## BaCu2Al [P63/mmc]
PBEsol results
computed band gap: 0.00 eV

## CuIrY2C [#123], in the unit cell of Y2IrAuC
MS0 results
computed band gap: 0.00 eV

## LaGe2TaO8 [#119]
DD-r2SCANH+SOC results
computed band gap: 5.56 eV

## SnHfPb2O6 [#146]
HSE06 results
computed band gap: 4.06 eV

## MgNbI4 [R-3m], on the lattice of MgVI4
r2SCAN+rVV10 results
remark: doubtful: a missing or small moment may come from starting with too little spin, or none
computed band gap: 0.00 eV

## Pd2InAu [#99]
r²SCAN results
computed band gap: 0.00 eV

## Sc4CSe3 [#65]
HSE06 results
computed band gap: 0.00 eV

## SnZnZr [#194]
HSE06 results
computed band gap: 0.00 eV

## Ru5Al [P-62m], on the lattice of Cu5Al
PBEsol results
computed band gap: 0.00 eV

## ordered PtSi0.25Ge0.75 [#160], in the unit cell of Sn4SiGe3
optB88-vdW results
computed band gap: 0.00 eV

## rhombohedral antimony [#166]
WC results
computed band gap: 0.00 eV
measured: Sb (amorphous): band gap 0.1 eV

## TiBi2CaO6 [#146], at a pressure of 6 GPa
HSE06 results
computed band gap: 3.99 eV

## AlBNP [Pmm2], -2% biaxial strain in the (010) plane
LDA results
computed band gap: 0.00 eV

## NaGeO6I [#149], -3% equibiaxial strain in (0001)
HSE06 results
computed band gap: 5.26 eV

## MgSiF6 (magnesium hexafluorosilicate) [#225]
DD-PBE0 results
computed band gap: 14.35 eV

## ZrTiS6 [Pm]
HSE06+D3(BJ) results
computed band gap: 1.44 eV

## AlBAs2 [#160], ε_biax = +2% in the (0001) plane, all other strains zero
PBEsol0 results
computed band gap: 1.72 eV

## Bi4Sb2S3 [P-3m1], +2.25% biaxial strain in the (0001) plane, other dimensions held
DD-r2SCANH results
computed band gap: 0.66 eV

## ScInAl2N4 [P-4m2], -2.4% biaxial strain in the (100) plane
LDA results
computed band gap: 1.86 eV

## AlGaMn [#131]
PBEsol+DMFT results
computed band gap: 0.00 eV

## PtCoF6 [#148], at a pressure of 3 GPa
vdW-DF-cx results
computed band gap: 0.22 eV

## AgCu3Br4Cl4 [#12]
HSE06+D3(BJ) results
computed band gap: 0.00 eV

## Cs2AgAlCl6 [Fm-3m]
PBEsol+D3(BJ) results
computed band gap: 2.11 eV

## BiAgCa [#216]
HSE06 results
computed band gap: 0.00 eV